Au5PS4Cl2 (Cm), on the lattice of Ag5PS4Cl2 by DFT-PBEsol → calculated band gap 0.61 eV
NiTi7 (Im-3m) by PET-OMat-S (machine-learned potential) → bulk modulus 107 GPa
SnNi3 (Fm-3m), under an applied pressure of 16 GPa by LAK → density of states within about 0.2 eV of the Fermi level 0.614 states/eV per atom, mean Fermi velocity 5.207 10⁵ m/s
SnPbSe2 (Amm2), uniaxial strain ∥ [010]: -1% by r²SCAN+rVV10 → calculated smallest direct gap 0.815 eV